{"compound": "KBrF₄", "space_group": "I4/mcm, No. 140", "method": "DFT (PBEsol)", "bulk modulus B [GPa]": 22}